Formula, Symmetry, Functional, net magnetization [μB per atom]
orthorhombic Co3Pt3Ni2, "Immm, #71", hybrid DFT (HSE06), 1.1